Simulation summary

Task: estimate the PET-OMAD-S (machine-learned potential) result for RbLiZnSe2 (I-4m2).
Answer: elastic constant C44 13.27 GPa, VRH Poisson's ratio 0.236, longitudinal sound velocity v_l (polycrystalline) 3.356 km/s, polycrystalline transverse sound velocity 1.972 km/s and Debye temperature derived from elastic moduli 227.1 K

Task: estimate the DFT (r2SCAN) result for VNi8 (I4/mmm).
Answer: total magnetic moment per atom 0.3 Bohr magnetons per atom

Q: What does DFT-PBEsol give for CsTlO2 (C2/m)?
A: The bulk modulus B is 79 GPa.

Q: What does DFT-PBEsol give for Li substituting for Co (site 1 of 2) in Co3Se4O10Cl2 (C2/m) (1 in 6) (remark: doubtful)?
A: The calculated maximum gap around the Fermi energy is 0.730 eV.